DFT results

At the r2SCAN+rVV10 level, Mg-doped antipolar orthorhombic Pbca HfO₂ with 3.12% Mg on the cation sites and 1.56% charge-compensating O vacancies on the O sites (clamped to the polar phase's (001) plane at 0% biaxial strain, in its own lowest orientation, one quasi-random Hf31MgO63 cell) (remark: not checked against measurements) shows a smallest of the three pseudocubic lattice parameters of 5.015 angstrom, an intermediate-length cell edge in the pseudocubic setting of 5.047 angstrom and a longest pseudocubic lattice parameter of 5.223 angstrom.